Crystal, Case, Theory, Remark, out-of-plane IR intensity per cell [km/mol]
amorphous SiO2 with 4.1 OH/nm², "band of the O-H stretch of OH bonded to Si (2 modes per cell) at the reacting site before the step O-H* + Si(nPr)(OMe)3 → O-Si(OMe)3* + C3H8, 1.5 nm² cell", DFT-PBEsol, "not checked against measurements; one small patch, and a learned potential made the glass", 67
(110)-oriented silicon with hydrogen surface termination outside the reaction site, "band of the rock of CH3 bonded to Ga (the 2nd highest in wavenumber of 3 such; 2 modes per cell) at the reacting site after the step Ga(CH3)3(g) → Ga(CH3)2* + CH3* (at two bonded surface atoms (bare Si and bare Si)), 1.3 nm² cell", rev-vdW-DF2, not checked against measurements; the product may have lower forms, 1.5